First-principles data

With DFT (r2SCAN), we obtain for GdClF2 (space group Cmcm) (remark: the magnetic order is undecided) a magnetic moment of 1.75 Bohr magnetons per atom.

Calculations on SnV16Si7O56 (space group R-3) with DFT (r2SCAN) yield a magnetic moment of 0.00 Bohr magnetons per atom.

Calculations on La3Y2Mg3 (space group Immm) with DFT (r2SCAN) yield a magnetic moment of 0.00 Bohr magnetons per atom.

With DFT (r2SCAN), we obtain for Ti2TcOs (space group Fm-3m) a magnetic moment of 0.00 Bohr magnetons per atom.

With DFT (r2SCAN), we obtain for GdNiC2 (space group Amm2) a magnetic moment of 0.00 Bohr magnetons per atom.

Calculations on Pt15CdSi24 (space group P3m1) with DFT (r2SCAN) yield a magnetic moment of 0.00 Bohr magnetons per atom.

Calculations on ReB26N27 (space group Cm) with r2SCAN+rVV10 yield a magnetic moment of 0.00 Bohr magnetons per atom.

Calculations on Ti3Nb2 (space group I4/mmm) with optB86b-vdW yield a magnetic moment of 0.00 Bohr magnetons per atom.